First-principles data

manganous sulfide (P6_3/mmc) by LDA (remark: not the ground state) → mean density of states in a window of roughly ±0.2 eV centred on EF 0.654 states/eV per atom, ⟨vF⟩ 3.265 10⁵ m/s, DOS spin polarization near EF -23.23 %, largest local spin magnetic moment μ_spin 2.186 μB; vs observed: MnS (α, Fm-3m): ordered moment = 5 μB (for Mn, low temperature, neutron diffraction)